DFT results

DFT-PBEsol run on Cs4N6BrCl [Cmmm] finished: energy of mixing from Cs2N3Br and Cs2N3Cl in the P4/mbm structure = 1.496 meV/atom